Computed values

compound	symmetry	functional	nearest-neighbour bond length d(Ni–Si) [Å]	nearest-neighbour bond length d(Ni–As) [Å]
orthorhombic As1 Ni2 Si1	Pbca	r2SCAN meta-GGA	2.28	2.32